LAK on r²SCAN geometries predicts that an O atom (bonded to 1 In, 1 Ga and 2 Zn; 3.68 Å from the defect) at interstitial H (charge +1; as a hydroxyl; nearest metals Zn at 2.5 Å, In at 2.7 Å, Zn at 2.8 Å, Ga at 3.0 Å and Zn at 3.0 Å) in amorphous oxide with a metal composition of In:Ga:Zn = 1:3:2 (remark: such values missed their lab check; a learned potential made the glass) has a quadrupole coupling C_Q of ¹⁷O of 2.36 MHz.

B3LYP-D4/C-PCM predicts that the second transition state in the aqueous cleavage of the Si-Si bond of SiH-Si across the dimer of a nine-atom cage cut from Si(100) and capped with H (a cluster model of silicon) by water (3 further explicit waters, in pure water, direct path with no adduct; at this point: 2 H transfers) has a Si-Si distance (bond to the leaving group) of 3.948 Å and a magnitude of the imaginary frequency of 1125 cm-1.